Computed values

| Crystal | Space group | Case | Theory | Remark | Result |
|---|---|---|---|---|---|
| GaAlO₃ | R-3, rhombohedral | (0001) facet, 17.7 Å slab | DFT (PBEsol) | - | EA 2.88 eV |
| GeBiSbTe₄ | R3m, rhombohedral | - | GLLB-SC | doubtful | electron effective mass 0.15 m_0 |
| RuNiSi₄ | C2/m, monoclinic | (100) facet, 12.5 Å slab | DFT (PBE) | - | surface energy per unit area 1.19 J/m² |
| RuOs₃GeSn₃ | P1, triclinic | - | hybrid DFT (HSE06) | doubtful: it includes the strain energy of another functional's geometry | mixing enthalpy with respect to R3 Ru₄GeSn₃ and R3 Os₄GeSn₃ -6.496 meV atom⁻¹ |
| ordered In₀.₅Ga₀.₅Se | R3m, rhombohedral | isolated sheet, layer count 1 | DFT-LDA | - | cleaving energy 0.23 J/m² |
| PdAu | R-3m, rhombohedral | - | DFT-LDA | doubtful | density of states within about 0.2 eV of the Fermi energy 0.641 states/eV per atom |
| anti-CdCl2-type Cs₂O | - | (11-20) facet, 18.6 Å slab | DFT (r2SCAN) | - | surface energy per unit area 0.23 J/m² |
| ordered Mg₀.₅Zn₀.₅Se | P6₃mc, hexagonal | Cu-for-Zn substitution, with 25% copper | DFT (PBE) | doubtful | M_tot per cell 0.102 μB; largest local spin magnetic moment μ_spin 0.042 μB |